{"compound": "β-Si3N4", "system": "H-for-N substitution, 2c (on the threefold axis) N site, charge +2, no free-carrier scattering, 1e20 defects/cm³, averaged over directions", "method": "r2SCAN + T-matrix and Boltzmann transport", "remark": "this method missed its lab check on dopants that give free carriers; the defect's scattering is probably a little low; this method makes the pure crystal's conductivity far too high; rough, as a distortion around the defect is nearly unstable", "added lattice thermal resistivity Δ(1/κL) at 300 K [m K/kW]": 5.1}